First-principles data

With DFT-r2SCAN, we obtain for tetragonal Ni3 Pt4 Zn1 (I4/mmm, no. 139) a site moments (Pt) of 0.29 μB. With DFT-r2SCAN, we obtain for rhombohedral Al1 Ni8 Y3 (R3m, no. 160) a reflectance (450 nm) of 51 %, a reflectance (550 nm) of 55 %, a reflectance (633 nm) of 59 % and a reflectance (650 nm) of 59 %.